{"compound": "exit-channel complex of the protolysis MoH2Cl2(g) + H2(g) → MoH3Cl(g) + HCl(g)", "system": "triplet", "method": "ωB97X-D3(BJ)", "H–Cl separation for the bond created by the reaction [Å]": 1.29, "MBO(H–Cl) for the bond formed during the reaction": 0.95}
{"compound": "GeCl4 + CH3SH → GeCl3SCH3 + HCl TS (protolysis, gas phase)", "system": "singlet path", "method": "ωB97X-D3(BJ)", "d(H–Cl) of the forming bond [Å]": 1.70, "MBO(H···Cl) for the bond being formed": 0.34}